Computed values

PBEsol on HSE06 geometries gives a defect pair of Ga at the Al position and C at the O position in α-Al$_2$O$_3$ (charge +1, spin 1/2, about C1 symmetry, nucleus: Al with 5 O at 1.87 to 2.01 Å and 1 C at 1.94 Å, 1.94 Å from the atom with the most spin) (remark: this charge is never the stable one) a ²⁷Al nuclear quadrupole coupling constant (NQCC) of -12.2 MHz and a net unpaired spin inside the atomic Voronoi polyhedron of 0.002 electrons. r2SCAN on HSE06 geometries gives Cr on Al's site in wurtzite AlN (P63mc) (charge 0, spin 3/2, about Cs symmetry, nucleus: Al with 4 N at 1.89 to 1.90 Å, 3.13 Å from the atom with the most spin) a ²⁷Al nuclear quadrupole coupling constant (NQCC) of 2.04 MHz and a net unpaired spin inside the atomic Voronoi polyhedron of 0.007 electrons.